Computed values

CoF(CO)2(g) dissociating to CoF(CO)(g) and CO(g) by CCSD(T)//ωB97X-D3(BJ) (remark: not checked against measurements) -> bond dissociation energy (BDE) at 0 K 0.86 eV
defect complex of Sn_Ga and H near the interface of amorphous SiO2 on amorphous InGaZnO4, 6.3 Å into the a-InGaZnO4 from interface 1 by HISS (remark: one site in one model; an unsure charge correction; not checked against measurements) -> hydrogen binding energy (positive when bound, relative to the free atom) for E_F at the top of the valence band of amorphous InGaZnO4 5.91 eV, detachment energy of hydrogen as a free atom when the Fermi level lies at midgap of amorphous InGaZnO4 4.14 eV, energy gain on capture of a free H atom (positive if bound), Fermi level at the a-InGaZnO4 conduction band minimum 2.36 eV
AlN (aluminum nitride) (space group P6_3mc, hexagonal), ordered alloy with Sc substituting for 1 of 4 Al atoms, wurtzite, charge-neutral Al3ScN4 supercell, space group P3m1, Sc occupying entire (0001) planes by r2SCAN -> mean lattice parameter ⟨a⟩ (host-cell basis) 3.194 Å, mean c lattice constant per host cell 5.133 Å, volume difference from the pure host crystal per scandium atom 7.6 Å^3
OH-terminated amorphous Al2O3 (7.2 OH nm⁻²), reaction Ru(tmm)(CO)3 → Ru(tmm)(CO)2* + CO (Ru(tmm)(CO)3 = tricarbonyl(trimethylenemethane)ruthenium) at a full inhibitor layer of ethanol (bound by EtOH + OH* → C2H5O* + H2O; 5.4 per nm²), surface cell area 1.11 nm² by HSE06-D3(BJ)//r2SCAN+rVV10 (remark: not checked against measurements; from a constrained structure, not a true saddle; one patch of a glass that a learned potential made; the slab has a lower form) -> TS energy relative to separated reactants 4.24 eV, activation barrier from the adsorbed state 4.79 eV, increase in TS energy caused by the inhibitor, relative to the uninhibited surface, each at its best site 3.49 eV
amorphous indium gallium zinc oxide with an atomic ratio of In:Ga:Zn = 2:1:1, Zn atom (bonded to 4 O; 2.25 Å from the defect) at interstitial H (charge +1; as a hydroxyl; nearest metals Zn at 2.3 Å, Zn at 2.3 Å, In at 2.6 Å, Ga at 2.8 Å and In at 3.0 Å) by r2SCAN (remark: not checked against measurements; a learned potential made the glass; without the cell's charged background, about 0.2 eV higher per unit of positive charge; with the core hole its sign may differ) -> initial-state Zn 1s core-level shift (CLS) from the mean Zn binding energy in the defect-free film 0.22 eV, Zn 1s binding energy shift without final-state effects, relative to the same atom in the absence of the defect 0.07 eV
gas-phase dissociative electron attachment e⁻ + TaCl4(StBu) → TaCl4⁻ + StBu by r2SCAN-D4//ωB97X-D3(BJ) (remark: not checked against measurements; a ground state's spin is unsure) -> thermodynamic threshold energy at 0 K 1.09 eV
a-InGaZnO4 obtained at a quenching rate of 270 K ps⁻¹, Zn atom (bonded to 5 O; 3.94 Å from the defect) at an O vacancy holding two H (charge +2; as one H on metal and a hydroxyl; the missing O was bonded to 2 Ga and 1 Zn; nearest metals Ga at 1.8 Å, Zn at 1.9 Å, Ga at 2.4 Å, In at 2.8 Å and Zn at 3.6 Å) by r2SCAN (remark: such values missed their lab check; a learned potential made the glass; includes a lasting rearrangement of the glass) -> zinc-67 quadrupolar coupling C_Q -19.9 MHz, EFG tensor asymmetry 0.42
TS for inward diffusion of O at Si-terminated NbSi2(10-12), adsorbed oxygen at 4.9 atoms per nm² (5 per cell), only the most loosely bound atom going subsurface, between its most favorable sites on the surface and at most 2.15 Å below it by rev-vdW-DF2 (remark: the saddle leads to a state with another adatom moved) -> largest O-induced displacement of a host atom (all O atoms in the cell combined) 1.17 Å, substrate distortion energy E_dist per cell from all oxygen atoms combined 2.79 eV